Q: What does derived from HSE06, and from the study of self-trapping (r²SCAN+rVV10, with the carrier's self-interaction removed), with any spin-orbit correction give for CsRb(SH)(SeH) (P4)?
A: The computed band gap (including any spin-orbit correction) minus the self-trapped hole level depth is 2.42 eV.

Q: What does r²SCAN+U give for BO$_{48}$W$_{12}$Y$_{11}$ (Cm) (remark: the magnetic order is undecided)?
A: The magnetization M is 0.00 μB per atom.

Q: What does r2SCAN meta-GGA give for In$_{8}$Mg$_{8}$Ni$_{7}$Rh$_{8}$Ru(301) (I$\bar{4}$m2) (treated as non-magnetic)?
A: The surface energy per unit area is 1.63 J m⁻².

Q: What does r²SCAN+U+rVV10 give for AlI$_{3}$Mn (R$\bar{3}$)?
A: The ΔE$_{f}$ is -0.41 eV per atom.